{"formula": "fluorinated monoclinic HfO2(-111), with 18.3 F per nm², after 4.6 exchanges per nm² of O for 2 F", "case": "one impact of a neutral 50 eV Ar atom, incident along the normal, aimed at a point 0.1 Å from the highest Hf atom, on a line that passes 1.35 Å from F 1.2 Å above the top and 1.67 Å from F 1.0 Å above the top, slab at 0 K", "xc": "r²SCAN molecular dynamics", "remark": "one trajectory, not a mean", "final Ek(remaining atoms) at t = 324 fs [eV]": 10.68, "change in potential energy ΔU at the end of the trajectory, t = 324 fs [eV]": 15.08, "cumulative energy removed by heat-bath damping at the end of the run (t = 324 fs) [eV]": 7.49}
{"formula": "α-cristobalite SiO2(101) with 2.4 OSiMe3 and 2.4 OH per nm²", "case": "one impact of a neutral 25 eV Ar atom, incident along the normal, on a line that passes 1.79 Å from H 0.4 Å above the top and 1.19 Å from H 0.1 Å below the top, slab at 0 K", "xc": "r²SCAN molecular dynamics", "remark": "the total energy wasn't well conserved; one trajectory, not a mean", "final Ek(remaining atoms) at t = 445 fs [eV]": 5.08, "change in potential energy ΔU at the end of the trajectory, t = 445 fs [eV]": 5.66, "cumulative energy removed by heat-bath damping at the end of the run (t = 445 fs) [eV]": 14.24}
{"formula": "Si(100)-(2×1), with one F on each dimer atom", "case": "one impact of a neutral 25 eV Xe atom, incident along the normal, aimed at a point 0.1 Å from the highest Si atom, on a line that passes 0.59 Å from F 1.5 Å above the top and 0.10 Å from Si at the top, slab at 0 K", "xc": "r²SCAN molecular dynamics", "remark": "one trajectory, not a mean", "final Ek(remaining atoms) at t = 548 fs [eV]": 3.84, "change in potential energy ΔU at the end of the trajectory, t = 548 fs [eV]": 11.93, "cumulative energy removed by heat-bath damping at the end of the run (t = 548 fs) [eV]": 6.75}